Simulation summary

At the hybrid DFT (HSE06) level, the (10-10) face of Pd3Cu (P63/mmc) (9.3 Å slab) shows a work function of 5.12 eV.
According to MS-PBEl, ScTiCu4Al2 (Fddd) has a density of electronic states g(E) within roughly 0.4 eV on either side of the Fermi level of 0.318 states/eV per atom.
According to optB86b-vdW, Ba2Mg4AgAuSi2 (Amm2) has a density of electronic states g(E) within roughly 0.4 eV on either side of the Fermi level of 0.435 states/eV per atom.
At the hybrid DFT (HSE06) level, an arsenic dopant on a bismuth site in Mg2Au3Bi (P4/mmm) (1/4 substitution) (remark: doubtful: it relaxed to a cell whose proportions differ from the given one's by over 8%) shows a density of electronic states g(E) within roughly 0.4 eV on either side of the Fermi level of 0.341 states/eV per atom.
At the hybrid DFT (HSE06) level, the (100) face of ordered In0.25Ga0.25Al0.5P (I-42m) (13.9 Å slab) shows an ionization energy of 5.81 eV.
At the HSE12 level, the (11-20) face of LiNbO3-type LiReO3 (10.1 Å slab) shows a density of electronic states g(E) within roughly 0.2 eV on either side of the Fermi level of 0.200 states/eV per atom.
At the DFT (PBEsol) level, a chlorine dopant on a sulfur site in CuBSSe (Cc) (1/10 substitution) shows a calculated widest band gap in the vicinity of the Fermi level of 0.834 eV and a calculated ε(lowest unoccupied) − ε(highest occupied) of 0.095 eV.
At the PET-OMAD-S (machine-learned potential) level, ordered MgAl0.5Ga1.5S2Se2 (P1) shows a ΔHf of -0.89 eV atom⁻¹.